Calculated properties

Task: estimate the r2SCAN result for Ga at the Σ9 (221)[1-10] symmetric tilt grain boundary in fcc Cu (substituting on the most compressed Cu site, one solute atom per 0.77 nm²) (remark: this method missed its lab check).
Answer: E$_{seg}$ relative to a substitutional site in bulk Cu (negative if bound) 0.09 eV

Q: What does BEEF-vdW on rev-vdW-DF2 geometries give for an ordered monolayer of the phosphonic acid C6H7O3P (R-PO(OH)2 → RPO3H* + ½ H2, R = phenyl) on bare Ir(111) surface (Γ = 5.24 molecules nm⁻², 2/cell) (remark: not checked against measurements)?
A: The bare-substrate work function is 5.71 eV.

Task: estimate the DD-r²SCAN result for a pair made of a missing carbon atom and a substitutional phosphorus impurity at the silicon site (V$_{\mathrm{C}}$–P$_{\mathrm{Si}}$) in 4H-CSi (Si at the h site, C at the k site, total moment 0 μB for q = +3 and 1 μB for q = +2, metastable geometry for q = +2) (remark: the pair isn't bound at some charges).
Answer: configuration coordinate displacement ΔQ for the +3/+2 transition 1.82 amu^½ Å and peak atomic displacement for the +3/+2 charge-state pair 0.21 Å

Q: What does HISS give for a pair made of a missing aluminum atom and a substitutional calcium impurity at the aluminum site (V$_{\mathrm{Al}}$–Ca$_{\mathrm{Al}}$) in AlN (N↑ − N↓ equivalent to 0 μB at q = 0 and 1 μB at q = -1) (remark: this method missed its lab check)?
A: The (−1/0) charge transition level above the VBM is 2.46 eV and the (−1/0) charge transition level below the CBM is 4.15 eV.

Q: What does PBEsol ΔSCF on r²SCAN+rVV10 geometries give for an N atom (bonded to H and 2 C, and to Rh of the surface) of intact adsorbed HNEtMe on clean Rh(111) surface (adsorbed at a surface density of 1.01 × 10¹⁴ per cm²) (remark: not checked against measurements)?
A: The core-level N 1s binding-energy shift (relative to N bonded to H and 2 C in gaseous HNEtMe, after adding the adsorbate-free surface's work function) is 0.30 eV.

Q: What does optB86b-vdW on r²SCAN geometries give for Li impurity in IrSi [Pnma] (chemical-potential range limited by precipitation of the pure elements or by vacancies forming spontaneously, without other compounds as competing phases) (remark: not checked against measurements)?
A: The activation energy for interstitial diffusion at equilibrium under Ir-rich conditions, referenced to the most stable site is 1.57 eV and the activation energy for interstitial diffusion at equilibrium under Si-rich conditions, referenced to the most stable site is 2.86 eV.

Task: estimate the binary-encounter-Bethe (BEB) theory on G0W0 levels//ωB97X-D3(BJ) result for gaseous BH3 (name: borane) (remark: this method missed its lab check).
Answer: total electron-impact ionization cross section at the peak 3.23 Å²

Task: estimate the PBEsol result for Ni substituting for Sc at the coincidence interface of Al3Sc(111) with O-terminated α-quartz SiO2(0001) (one solute atom per 0.87 nm², matched at 3:4 surface cells, rotated by 30°, SiO2 strained by 1.7% and 1.7%) (remark: not checked against measurements; an idealized interface, with no sites tried inside the SiO2; the partner has distorted; a lower structure may exist; the solute relaxes over 1 Å off that site).
Answer: lowest segregation energy, referenced to a substitutional site in bulk Al$_{3}$Sc (negative values favour segregation) -1.14 eV

Task: estimate the LAK on r²SCAN geometries result for an O atom (bonded to 3 In; 2.62 Å from the defect) at an O vacancy (charge +2; the missing O was bonded to 2 In and 1 Zn; nearest metals Zn at 2.2 Å, In at 2.3 Å, In at 2.9 Å, Ga at 3.0 Å and In at 3.6 Å) in amorphous phase of In-Ga-Zn-O with 10:1:1 cation stoichiometry (remark: such values missed their lab check; a learned potential made the glass).
Answer: ¹⁷O NMR quadrupolar coupling parameter C_Q -4.53 MHz

Q: What does r²SCAN+rVV10 give for SiMe2(NMe2)2 adsorbed on fluorinated bixbyite In2O3(111), with 3.4 bridging F per nm² (0.56 intact molecules per nm²) (remark: a bond of the surface opens)?
A: The d$_{min}$(N_ads-In_surf) is 2.54 Å, the largest adsorption-induced change in Si-N bond length is 0.079 Å, the largest adsorption-induced change in C-N bond length is 0.044 Å and the largest adsorption-induced change in C-H bond length is -0.012 Å.

Q: What does r²SCAN+rVV10 give for the band of the Si-H stretch of SiH bonded to three Si (4 modes per cell) at the reacting site after the step Si-H* + Ru(EtCp)(dmpd) → Si-Ru(EtCp)* + Hdmpd (dmpd = 2,4-dimethylpentadienyl) on H–Si(100)(2×1) with one Si–H bond per dimer atom (cell area 1.2 nm²) (remark: the product may have lower forms)?
A: The bond length averaged over the stretching bonds is 1.496 Å and the Cartesian spring constant between the bonded atoms along the internuclear axis is 15.7 eV/Å².

Q: What does PBEsol on rescaled r²SCAN geometries give for a freestanding NW (wire axis ∥ [100], D = 0.81 nm) of OsSi [Pm$\bar{3}$m] (12 atoms per unit cell, composition Os$_{6}$Si$_{6}$, T = 300 K, transport along the wire axis) (remark: not checked against measurements; functionals differ widely on its moments; its moments gain little, and may vanish with more k-points)?
A: The G$_{ball}$ is 6.42 G₀, the conductance per unit cross-section in the ballistic limit is 0.960 ×10¹⁵ S/m², the ratio of ballistic conductance per cross-sectional area to that of the bulk is 2.16 and the conductivity ratio σ/σ$_{bulk}$ assuming equal, constant relaxation times is 0.595.